Relaxed structures from a DFT study of the As vacancy at the Ga core of the perfect 60° dislocation in GaAs (F-43m)

They can include metastable forms and reference structures, such as a clean host or a free molecule. Learned potentials proposed many of the starting structures, and made any amorphous part.

The defect in the dipole's cell (As287Ga288, charge +2), relaxed in r2SCAN:
575
Lattice="18.9511 -19.7375 -0.8986 22.6495 19.7375 0.508 0 0 16.0337" pbc="T T T"
As 24.834 -0.433 -0.226
As 23.019 -3.709 0.007
Ga 18.339 -2.877 -0.01
Ga 25.327 -2.873 0.012
Ga 23.182 -6.175 0.136
As 16.099 -3.749 0.078
As 20.618 -16.863 0.201
Ga 15.945 -16.021 0.18
Ga 23.007 -16.029 0.202
As 23.18 -13.563 0.231
Ga 25.548 -12.771 0.247
As 25.603 -10.279 0.226
Ga 20.922 -9.457 0.216
As 20.874 -6.994 0.157
As 27.956 -6.927 0.203
Ga 16.272 -6.189 0.216
As 30.331 -3.444 0.186
As 16.244 -13.58 0.311
Ga 18.561 -12.746 0.253
As 18.614 -10.288 0.26
Ga 27.951 -9.449 0.268
Ga 30.298 -6.011 0.268
Ga 14.075 -9.471 0.378
As 14.015 -7.051 0.385
Ga 11.645 -3.009 0.41
As 11.136 -0.636 0.38
As 11.789 -10.276 0.509
Ga 32.855 -2.749 0.466
Ga 9.477 -6.361 0.621
As 7.167 -7.051 0.729
As 9.471 -3.981 0.748
As 40.422 -0.439 0.658
As 33.51 -0.259 0.729
Ga 35.918 0.501 0.654
As 36.181 2.947 0.652
Ga 5.172 -2.858 0.878
Ga 34.493 7.06 0.943
Ga 1.192 0.437 1.042
As 5.706 -0.442 1.071
Ga 8.13 0.333 1.064
As 8.816 2.744 1.136
As 32.147 6.445 1.066
As 29.861 3.085 1.193
As 11.314 5.999 1.25
Ga 29.819 10.279 1.168
Ga 11.357 3.449 1.265
Ga 13.652 6.916 1.328
Ga 27.558 7.093 1.268
As 13.658 9.438 1.275
As 27.525 9.507 1.274
Ga 25.333 13.589 1.345
Ga 25.466 3.747 1.43
As 18.411 6.15 1.413
As 25.319 6.19 1.37
Ga 20.716 6.981 1.413
As 20.673 9.442 1.381
Ga 16.002 10.263 1.351
Ga 22.976 10.28 1.36
As 23.03 12.737 1.383
As 16.065 12.754 1.352
Ga 18.425 13.552 1.395
As 25.505 16.04 1.421
As 14.448 -0.537 1.544
As 16.26 2.835 1.465
As 23.23 2.86 1.516
Ga 18.564 3.685 1.499
Ga 31.923 4.162 1.489
As 18.622 16.019 1.45
Ga 20.999 16.862 1.46
Ga 16.681 0.388 1.667
Ga 23.628 0.42 1.737
As 21.371 -0.44 1.75
As 28.265 -0.371 1.78
As 19.521 -3.715 2.017
Ga 21.799 -2.882 1.982
As 26.604 -3.665 2.062
Ga 14.934 -2.921 2.064
Ga 28.948 -2.788 2.127
Ga 30.245 0.881 2.124
As 17.083 -16.863 2.182
Ga 19.46 -16.023 2.182
As 19.688 -13.567 2.249
Ga 22.026 -12.74 2.231
As 22.086 -10.273 2.222
Ga 24.419 -9.46 2.219
As 17.422 -7.01 2.221
As 24.387 -6.982 2.156
Ga 19.702 -6.17 2.152
Ga 26.715 -6.148 2.184
Ga 15.18 -12.721 2.339
As 29.116 -10.323 2.291
Ga 17.485 -9.457 2.27
As 31.475 -6.892 2.304
As 15.199 -10.288 2.37
Ga 12.876 -6.258 2.407
Ga 33.847 -6.115 2.439
As 12.748 -3.846 2.395
Ga 10.65 -9.513 2.541
As 34.006 -3.612 2.487
Ga 36.448 -2.842 2.545
As 10.617 -7.116 2.598
As 36.948 -0.404 2.653
Ga 39.331 0.432 2.656
Ga 6.078 -6.21 2.758
Ga 8.462 -3.09 2.793
Ga 32.543 0.719 2.81
Ga 35.458 3.811 2.819
As 6.162 -3.779 2.859
As 35.534 6.225 2.947
As 2.266 -0.417 3.042
As 9.048 -0.724 3.092
Ga 4.644 0.432 3.073
As 5.19 2.86 3.101
As 33.189 3.057 3.109
Ga 7.644 3.619 3.133
Ga 30.985 7.148 3.139
Ga 28.735 3.914 3.25
As 7.754 6.109 3.158
Ga 10.136 6.884 3.232
As 30.968 9.541 3.164
As 12.671 2.707 3.309
As 28.716 6.319 3.254
Ga 12.487 10.31 3.257
Ga 26.395 10.311 3.296
As 26.428 12.744 3.336
Ga 13.149 0.24 3.428
Ga 14.996 3.635 3.428
As 14.883 6.12 3.357
As 21.889 6.158 3.424
Ga 17.211 6.962 3.404
Ga 24.166 7.007 3.38
As 17.183 9.44 3.364
As 24.117 9.455 3.359
Ga 19.512 10.26 3.386
As 19.574 12.728 3.397
Ga 21.903 13.562 3.396
Ga 24.434 16.888 3.439
As 19.78 2.856 3.529
As 26.587 2.902 3.456
Ga 22.055 3.703 3.508
As 22.098 16.021 3.457
As 17.904 -0.443 3.719
Ga 20.167 0.409 3.716
Ga 27.04 0.485 3.742
As 24.821 -0.441 3.785
As 23.015 -3.713 4.016
Ga 18.339 -2.877 3.999
Ga 25.322 -2.879 4.023
Ga 23.182 -6.177 4.145
As 16.099 -3.749 4.087
As 20.594 -16.854 4.183
Ga 22.991 -16.028 4.196
As 23.176 -13.562 4.235
As 25.602 -10.281 4.234
Ga 20.927 -9.455 4.225
As 20.874 -6.993 4.165
As 27.955 -6.93 4.212
Ga 16.272 -6.189 4.225
As 30.333 -3.447 4.197
Ga 16.106 -16.033 4.256
As 16.271 -13.579 4.327
Ga 25.545 -12.772 4.254
Ga 18.575 -12.739 4.266
As 18.622 -10.284 4.269
Ga 27.95 -9.45 4.276
Ga 30.296 -6.007 4.279
Ga 14.075 -9.473 4.391
As 14.014 -7.052 4.394
Ga 11.646 -3.01 4.419
As 11.136 -0.637 4.391
As 11.789 -10.279 4.523
Ga 32.863 -2.748 4.499
Ga 9.48 -6.365 4.631
As 7.166 -7.046 4.743
As 40.41 -0.426 4.652
Ga 35.913 0.448 4.688
As 9.473 -3.984 4.756
As 33.503 -0.328 4.752
As 36.444 2.872 4.808
Ga 5.172 -2.861 4.888
Ga 1.182 0.444 5.044
Ga 34.451 7.057 4.98
As 5.706 -0.444 5.08
Ga 8.13 0.334 5.072
As 8.814 2.745 5.144
Ga 32.118 3.987 5.139
As 32.137 6.37 5.101
As 29.896 3.11 5.214
Ga 29.815 10.287 5.199
Ga 11.356 3.45 5.273
As 11.314 6 5.257
Ga 13.652 6.918 5.336
Ga 27.564 7.079 5.284
As 13.658 9.441 5.282
As 27.526 9.497 5.285
As 18.414 6.15 5.423
As 25.32 6.186 5.383
Ga 20.72 6.979 5.426
As 20.675 9.442 5.391
Ga 16 10.274 5.353
Ga 22.979 10.279 5.372
As 23.031 12.736 5.393
As 16.06 12.769 5.351
Ga 18.421 13.565 5.396
Ga 25.334 13.588 5.357
As 18.613 16.034 5.447
As 25.505 16.04 5.431
As 16.267 2.836 5.477
As 23.22 2.856 5.535
Ga 18.574 3.685 5.513
Ga 25.451 3.743 5.463
Ga 20.991 16.872 5.463
As 14.449 -0.536 5.553
Ga 16.683 0.389 5.677
As 21.367 -0.442 5.761
As 28.276 -0.37 5.787
Ga 23.625 0.415 5.75
As 19.519 -3.715 6.026
Ga 21.798 -2.884 5.991
As 26.603 -3.667 6.07
Ga 14.934 -2.92 6.073
Ga 28.946 -2.787 6.13
Ga 30.267 0.887 6.094
As 17.189 -16.883 6.245
Ga 19.523 -16.022 6.215
Ga 22.034 -12.736 6.242
As 22.091 -10.271 6.232
Ga 24.422 -9.459 6.229
As 17.422 -7.01 6.23
As 24.388 -6.982 6.165
Ga 19.702 -6.171 6.161
Ga 26.715 -6.148 6.192
As 19.703 -13.564 6.263
Ga 15.185 -12.725 6.347
As 29.115 -10.326 6.299
Ga 17.486 -9.457 6.279
As 31.475 -6.897 6.312
As 15.202 -10.291 6.38
Ga 12.875 -6.257 6.416
As 12.749 -3.846 6.404
Ga 33.85 -6.13 6.456
As 34.012 -3.643 6.504
Ga 10.646 -9.515 6.553
As 10.618 -7.118 6.608
Ga 36.448 -2.864 6.565
As 36.964 -0.433 6.68
Ga 39.347 0.422 6.674
Ga 6.079 -6.215 6.777
Ga 8.462 -3.088 6.8
Ga 32.57 0.726 6.807
Ga 35.462 3.797 6.844
As 6.162 -3.782 6.87
As 2.259 -0.409 7.044
As 35.543 6.216 6.955
As 9.046 -0.723 7.1
Ga 4.639 0.436 7.078
As 5.175 2.865 7.103
As 33.183 3.074 7.07
Ga 7.635 3.619 7.138
Ga 31.002 7.121 7.135
Ga 28.767 3.908 7.248
As 7.75 6.109 7.165
Ga 10.133 6.883 7.239
As 30.972 9.519 7.176
As 12.67 2.708 7.316
As 28.727 6.312 7.267
Ga 12.485 10.308 7.265
Ga 26.401 10.303 7.309
As 26.43 12.739 7.346
Ga 13.149 0.241 7.436
Ga 14.994 3.636 7.434
As 14.882 6.121 7.364
As 21.896 6.157 7.438
Ga 17.21 6.965 7.409
Ga 24.174 7.003 7.395
As 17.181 9.444 7.366
As 24.121 9.453 7.371
Ga 19.509 10.266 7.39
As 19.57 12.735 7.4
Ga 21.9 13.569 7.401
Ga 24.429 16.894 7.444
As 19.792 2.86 7.548
As 26.611 2.907 7.471
Ga 22.074 3.702 7.537
As 22.093 16.029 7.46
As 17.905 -0.441 7.728
Ga 20.168 0.411 7.727
Ga 27.049 0.488 7.742
As 24.828 -0.439 7.794
As 23.016 -3.712 8.025
Ga 18.34 -2.875 8.008
Ga 25.322 -2.877 8.029
As 16.1 -3.748 8.096
As 20.619 -16.858 8.222
Ga 23.005 -16.028 8.219
As 23.181 -13.562 8.248
As 25.603 -10.28 8.244
Ga 20.929 -9.454 8.234
As 20.875 -6.992 8.174
As 27.956 -6.93 8.22
Ga 16.273 -6.188 8.234
Ga 23.182 -6.176 8.153
As 30.335 -3.45 8.201
Ga 16.126 -16.032 8.267
As 16.275 -13.578 8.337
Ga 25.547 -12.771 8.265
Ga 18.578 -12.739 8.275
As 18.625 -10.283 8.278
Ga 27.95 -9.45 8.285
Ga 30.297 -6.008 8.285
Ga 14.075 -9.473 8.399
As 14.015 -7.052 8.402
Ga 11.645 -3.009 8.427
As 11.135 -0.636 8.398
As 11.793 -10.287 8.53
Ga 32.867 -2.75 8.501
Ga 9.476 -6.36 8.636
As 40.421 -0.434 8.671
Ga 35.912 0.445 8.697
As 7.171 -7.063 8.757
As 9.471 -3.98 8.763
As 33.501 -0.33 8.761
As 36.472 2.864 8.815
Ga 5.17 -2.855 8.894
Ga 34.462 7.044 8.991
As 5.702 -0.438 9.085
Ga 8.127 0.334 9.08
Ga 1.19 0.443 9.058
As 8.81 2.745 9.15
Ga 32.154 3.97 9.116
As 32.15 6.354 9.105
As 29.926 3.107 9.228
Ga 29.831 10.262 9.216
Ga 11.353 3.45 9.279
As 11.312 5.999 9.265
Ga 13.65 6.917 9.343
Ga 27.58 7.071 9.294
As 13.657 9.437 9.29
As 27.535 9.491 9.298
As 18.411 6.153 9.429
As 25.335 6.183 9.398
Ga 20.717 6.983 9.431
As 20.671 9.446 9.396
Ga 16.002 10.262 9.363
Ga 22.975 10.283 9.376
As 23.027 12.741 9.397
As 16.066 12.751 9.361
Ga 18.424 13.555 9.409
Ga 25.331 13.592 9.361
As 25.502 16.044 9.435
As 16.261 2.836 9.483
Ga 18.566 3.687 9.518
Ga 25.52 3.742 9.501
As 18.619 16.021 9.464
Ga 20.994 16.866 9.476
As 14.448 -0.535 9.561
As 23.269 2.866 9.562
Ga 16.681 0.39 9.685
As 21.375 -0.437 9.77
As 28.283 -0.371 9.79
Ga 23.633 0.421 9.757
As 19.522 -3.713 10.035
Ga 21.801 -2.879 9.999
As 26.603 -3.667 10.077
Ga 14.934 -2.919 10.081
Ga 28.946 -2.787 10.129
Ga 30.283 0.878 10.089
Ga 19.507 -16.024 10.239
As 22.089 -10.271 10.242
Ga 24.421 -9.459 10.238
As 17.424 -7.009 10.239
As 24.387 -6.982 10.174
Ga 19.703 -6.169 10.169
Ga 26.715 -6.148 10.199
As 17.161 -16.878 10.281
As 19.701 -13.566 10.274
Ga 22.033 -12.738 10.253
As 29.115 -10.326 10.308
Ga 17.486 -9.457 10.286
As 31.475 -6.901 10.319
Ga 15.172 -12.729 10.351
As 15.203 -10.293 10.386
Ga 12.875 -6.256 10.422
As 12.749 -3.844 10.411
Ga 10.644 -9.504 10.548
Ga 33.853 -6.145 10.461
As 34.021 -3.661 10.497
As 10.615 -7.11 10.611
Ga 36.453 -2.867 10.577
As 36.97 -0.433 10.688
Ga 39.349 0.423 10.684
Ga 6.077 -6.207 10.775
Ga 8.461 -3.088 10.808
Ga 32.585 0.729 10.815
Ga 35.476 3.762 10.838
As 6.16 -3.776 10.874
As 35.539 6.199 10.971
As 9.046 -0.722 11.107
As 2.264 -0.413 11.057
Ga 4.643 0.436 11.089
As 5.188 2.863 11.121
As 33.194 3.072 11.085
Ga 7.641 3.618 11.151
As 7.753 6.109 11.175
Ga 10.134 6.883 11.249
Ga 31.04 7.069 11.159
As 30.99 9.482 11.196
As 12.668 2.708 11.324
Ga 28.922 3.91 11.32
As 28.749 6.311 11.284
Ga 12.485 10.305 11.273
Ga 26.397 10.309 11.308
As 26.428 12.744 11.349
Ga 13.148 0.241 11.444
Ga 14.991 3.635 11.442
As 14.88 6.12 11.372
As 21.891 6.16 11.441
Ga 17.208 6.963 11.419
Ga 24.169 7.009 11.395
As 17.181 9.441 11.379
As 24.117 9.458 11.374
Ga 19.509 10.262 11.4
As 19.572 12.729 11.412
Ga 21.9 13.565 11.411
As 19.782 2.859 11.547
As 26.724 2.93 11.522
Ga 22.059 3.704 11.528
As 22.096 16.024 11.472
Ga 24.432 16.891 11.454
As 17.905 -0.44 11.736
Ga 20.168 0.412 11.732
Ga 27.059 0.499 11.742
As 24.838 -0.43 11.799
As 23.02 -3.707 12.034
Ga 18.341 -2.874 12.016
Ga 25.328 -2.87 12.036
As 16.101 -3.745 12.104
As 20.618 -16.86 12.235
Ga 23.006 -16.028 12.23
Ga 20.927 -9.453 12.243
As 20.876 -6.991 12.183
As 27.955 -6.931 12.228
Ga 16.275 -6.184 12.241
Ga 23.184 -6.173 12.162
As 30.335 -3.456 12.204
Ga 16.073 -16.027 12.303
As 16.266 -13.579 12.342
As 23.181 -13.562 12.258
Ga 25.547 -12.772 12.274
Ga 18.573 -12.74 12.284
As 18.62 -10.284 12.287
As 25.603 -10.28 12.253
Ga 27.95 -9.451 12.293
Ga 30.297 -6.015 12.293
Ga 14.083 -9.462 12.402
As 14.018 -7.044 12.41
Ga 11.645 -3.009 12.435
As 11.135 -0.636 12.405
As 11.795 -10.244 12.528
Ga 32.869 -2.813 12.494
Ga 9.478 -6.361 12.644
As 33.56 -0.388 12.72
As 40.422 -0.437 12.68
Ga 35.956 0.466 12.71
As 7.167 -7.05 12.755
As 9.471 -3.981 12.772
Ga 5.171 -2.856 12.902
As 36.393 2.891 12.881
Ga 34.451 7.105 12.987
As 5.705 -0.44 13.095
Ga 8.13 0.334 13.089
Ga 1.191 0.44 13.068
As 32.197 6.264 13.127
As 8.815 2.744 13.161
Ga 29.825 10.281 13.198
As 30.209 3.241 13.339
Ga 11.355 3.449 13.289
As 11.313 5.998 13.274
Ga 27.568 7.084 13.285
As 13.657 9.437 13.299
As 27.53 9.502 13.296
Ga 32.636 3.856 13.401
As 18.41 6.151 13.438
As 25.324 6.189 13.396
Ga 13.651 6.916 13.353
Ga 20.715 6.982 13.437
As 20.671 9.444 13.406
Ga 16.002 10.263 13.374
Ga 22.975 10.282 13.383
As 23.029 12.738 13.407
As 16.063 12.753 13.376
Ga 18.423 13.551 13.419
Ga 25.332 13.59 13.369
As 25.504 16.041 13.445
As 16.26 2.836 13.49
As 23.237 2.86 13.547
Ga 18.564 3.686 13.524
Ga 25.473 3.745 13.466
As 18.622 16.017 13.475
Ga 20.997 16.863 13.486
As 14.448 -0.536 13.568
Ga 16.681 0.389 13.693
As 21.373 -0.44 13.776
As 28.281 -0.36 13.796
Ga 23.631 0.419 13.761
As 19.52 -3.717 14.043
Ga 21.799 -2.882 14.007
Ga 30.225 0.969 14.02
As 26.612 -3.655 14.085
Ga 14.934 -2.919 14.089
Ga 28.961 -2.782 14.14
Ga 19.503 -16.022 14.246
As 22.09 -10.27 14.249
Ga 24.422 -9.456 14.246
As 17.418 -7.016 14.246
As 24.39 -6.978 14.182
Ga 19.699 -6.174 14.178
Ga 26.719 -6.141 14.207
As 17.154 -16.884 14.279
As 19.697 -13.566 14.281
Ga 22.032 -12.737 14.261
As 29.115 -10.326 14.317
Ga 17.474 -9.467 14.294
As 31.474 -6.9 14.329
Ga 15.154 -12.748 14.353
As 15.185 -10.306 14.392
Ga 12.876 -6.255 14.431
As 12.748 -3.844 14.42
Ga 33.851 -6.142 14.478
As 34.017 -3.651 14.521
Ga 10.648 -9.505 14.56
As 10.616 -7.111 14.624
Ga 36.456 -2.869 14.585
As 36.974 -0.439 14.704
Ga 32.438 0.372 14.73
Ga 39.351 0.416 14.695
Ga 34.933 3.788 14.683
Ga 6.077 -6.208 14.782
Ga 8.462 -3.089 14.817
As 6.161 -3.778 14.883
As 35.504 6.179 14.943
As 9.046 -0.723 15.116
As 2.266 -0.417 15.067
Ga 4.644 0.434 15.098
As 5.19 2.861 15.129
Ga 31.005 7.113 15.075
Ga 7.644 3.618 15.16
Ga 28.797 3.947 15.22
As 7.754 6.108 15.184
As 30.979 9.514 15.177
As 12.67 2.707 15.333
As 28.723 6.342 15.283
Ga 10.135 6.882 15.258
Ga 12.486 10.305 15.283
Ga 26.395 10.31 15.314
As 14.881 6.12 15.381
As 21.889 6.159 15.448
Ga 17.209 6.963 15.428
Ga 24.166 7.009 15.4
As 17.181 9.441 15.389
As 24.116 9.457 15.382
Ga 19.51 10.261 15.409
As 19.573 12.728 15.422
As 26.428 12.744 15.358
Ga 21.902 13.563 15.42
Ga 13.15 0.24 15.452
As 26.643 2.922 15.468
Ga 14.992 3.635 15.451
Ga 22.054 3.703 15.531
As 22.098 16.021 15.481
Ga 24.433 16.888 15.463
As 19.779 2.858 15.553
As 17.904 -0.443 15.743
Ga 20.167 0.411 15.74
Ga 27.052 0.502 15.754
